Simulation summary

PET-OMat-S (machine-learned potential) gives orthorhombic AuTe₂I (space group Pmma, orthorhombic) (biaxially strained by -1.2% in the (001) plane) an energy relative to the unstrained cell of 1.703 meV/atom and a mean in-plane stress, positive in tension of -0.714 GPa. MACE-MPA-0 (machine-learned potential) gives monoclinic Ni$_{7}$PdSi$_{8}$ (space group Cm, #8) (biaxial ε$_{∥}$ = -2%, (001) plane) an energy relative to the unstrained cell of 7.770 meV/atom and a mean in-plane stress, positive in tension of -5.110 GPa.